## Hf2VSnS8 (space group P2/m)
rVV10 results
electronic density of states near the Fermi level (within about 0.4 eV): 0.327 states/eV per atom
degree of spin polarisation around EF: 72.03 %
largest on-site spin moment: 1.028 Bohr magnetons

## SrAuSi (space group P-3m1), Ba substituting for Sr (Ba(Sr)), 1/18 substitution
HSE results
electronic density of states near the Fermi level (within about 0.4 eV): 0.559 states/eV per atom

## TaRu (space group C2/c)
r²SCAN results
electronic density of states near the Fermi level (within about 0.4 eV): 0.650 states/eV per atom

## Sc3ZrPd12 (space group P4/mmm), Ti substituting for Sc (Ti(Sc)) (site 2 of 2), 1/6 substitution
r²SCAN results
electronic density of states near the Fermi level (within about 0.4 eV): 0.466 states/eV per atom

## FeAl6Si2 (space group P-62m), Ga substituting for Si, 1 in 6
HSE results
electronic density of states near the Fermi level (within about 0.4 eV): 0.267 states/eV per atom

## ZrTaW14 (space group Cmmm), neutral W vacancy (V(W)) (site 6 of 6), periodic cell with 32 atoms
r2SCAN+SOC results
electronic density of states near the Fermi level (within about 0.4 eV): 0.463 states/eV per atom

## MgSc2In (space group Pmmm)
r2SCAN+SOC results
electronic density of states near the Fermi level (within about 0.4 eV): 0.827 states/eV per atom

## NbNiSn (space group F-43m)
MS1 results
electronic density of states near the Fermi level (within about 0.4 eV): 1.057 states/eV per atom

## NiCo2Se4 (space group I41/amd), Sb substituting for Se (Sb(Se)), 1/16 substitution
N12 results
electronic density of states near the Fermi level (within about 0.4 eV): 0.582 states/eV per atom

## Y6Ni2Li3CuAl6 (space group P-6)
GGA-PBEsol results
electronic density of states near the Fermi level (within about 0.4 eV): 0.803 states/eV per atom
formation energy referenced to the P-62m phases of Y3NiCu2Al3 and Y3NiLi2Al3: 3.207 meV per atom

## La3Au2Ag3 (space group P-62m), neutral interstitial O atom (O(i)), periodic cell with 24 atoms
HSEsol results
electronic density of states near the Fermi level (within about 0.4 eV): 0.575 states/eV per atom

## V2W4CN5 (space group P3m1), S substituting for N (site 5 of 5), 20% S
MS-B86bl results
electronic density of states near the Fermi level (within about 0.4 eV): 0.353 states/eV per atom

## PdNi3Ga3Al (space group R3), neutral Al vacancy, 32-atom cell
HISS results
electronic density of states near the Fermi level (within about 0.4 eV): 0.323 states/eV per atom

## V6Cr5Al (space group C2/m), Ti substituting for vanadium (Ti(V)) (next to 1 Al, 7 Cr and 6 V), 1/12 substitution
GGA-PBEsol results
electronic density of states near the Fermi level (within about 0.4 eV): 0.956 states/eV per atom

## Ca2Rh3Zn (space group R-3m), neutral Rh-on-Zn antisite, 24-atom cell
HSE results
electronic density of states near the Fermi level (within about 0.4 eV): 0.421 states/eV per atom

## Sr3NbAl2O9 (space group P-3m1), neutral Nb-on-Al antisite (Nb(Al)), periodic cell with 45 atoms
r2SCAN-L results
electronic density of states near the Fermi level (within about 0.4 eV): 0.249 states/eV per atom

## Zr5Sn3C (space group P63/mcm), neutral Zr vacancy (8-fold site), 36-atom cell
SOGGA11 results
remark: doubtful: the average over energy may be far from the value at the Fermi level itself, and can even change the other way
electronic density of states near the Fermi level (within about 0.4 eV): 0.565 states/eV per atom

## SrPd2SnAs (space group Cmme), Pb substituting for As (Pb(As)), 1/6 substitution
GGA-PBEsol results
electronic density of states near the Fermi level (within about 0.4 eV): 0.498 states/eV per atom

## YIrGa (space group Pnma)
DFT-LDA results
electronic density of states near the Fermi level (within about 0.4 eV): 0.602 states/eV per atom

## MnFeAl4 (space group P4/mmm), Cu substituting for Mn (Cu(Mn)), 1/4 substitution
r²SCAN results
electronic density of states near the Fermi level (within about 0.4 eV): 0.295 states/eV per atom
degree of spin polarisation around EF: -41.85 %
M_tot per cell: 2.747 Bohr magnetons
largest on-site spin moment: 1.566 Bohr magnetons

## PtPd4Ni4 (space group I4/mmm), Au substituting for Ni, 1 in 12
TM results
electronic density of states near the Fermi level (within about 0.4 eV): 1.237 states/eV per atom
degree of spin polarisation around EF: -60.65 %
M_tot per cell: 14.7 Bohr magnetons
largest on-site spin moment: 0.932 Bohr magnetons

## Fr2TaCl6 (space group Fm-3m)
OFR2 results
electronic density of states near the Fermi level (within about 0.4 eV): 0.846 states/eV per atom

## rock-salt CrN, Al substituting for Cr (Al(Cr)), 1/16 substitution
r²SCAN results
remark: not the ground state
electronic density of states near the Fermi level (within about 0.4 eV): 0.517 states/eV per atom
degree of spin polarisation around EF: 74.36 %
M_tot per cell: 42.17 Bohr magnetons
largest on-site spin moment: 2.744 Bohr magnetons

## Zr2RuGa3 (space group P63/mmc)
HSE12 results
electronic density of states near the Fermi level (within about 0.4 eV): 0.476 states/eV per atom

## YFeC (space group P42/mmc)
r²SCAN results
electronic density of states near the Fermi level (within about 0.4 eV): 0.639 states/eV per atom
degree of spin polarisation around EF: -44.80 %
largest on-site spin moment: 1.897 Bohr magnetons

## Ti5Zn2Ga5 (space group C2/m), Ta substituting for Ti (Ta(Ti)) (next to 6 Ga, 2 Ti and 4 Zn), Ta doping level: 10%
GGA-PBEsol results
electronic density of states near the Fermi level (within about 0.4 eV): 0.591 states/eV per atom

## Pt6Zn2Pb3Sb (space group Pm)
r²SCAN results
electronic density of states near the Fermi level (within about 0.4 eV): 0.348 states/eV per atom
isotropic shear modulus μ (Hill approximation): 37.72 GPa
E_Hill: 102.1 GPa
formation energy referenced to the Cmcm phases of Pt3ZnSb2 and Pt3ZnPb2: -2.855 meV per atom
Voigt-Reuss-Hill Poisson ratio ν_VRH: 0.354
longitudinal wave speed cL in a polycrystal: 3.426 km s⁻¹

## Pd12AuBi3 (space group P4/mmm), Ag substituting for Pd (Ag(Pd)) (site 2 of 5), 1/24 substitution
GGA-PBEsol results
electronic density of states near the Fermi level (within about 0.4 eV): 0.556 states/eV per atom

## tetragonal SrCuO2, Mg substituting for Sr (Mg(Sr)), 1/8 substitution
HSE results
electronic density of states near the Fermi level (within about 0.4 eV): 0.154 states/eV per atom

## D024 TiPd3 (space group P63/mmc)
WC results
electronic density of states near the Fermi level (within about 0.4 eV): 0.513 states/eV per atom

## V2W3N5 (space group Cm)
HSE results
electronic density of states near the Fermi level (within about 0.4 eV): 0.419 states/eV per atom

## Ru2Al3 (space group I4/mmm)
WC results
electronic density of states near the Fermi level (within about 0.4 eV): 0.351 states/eV per atom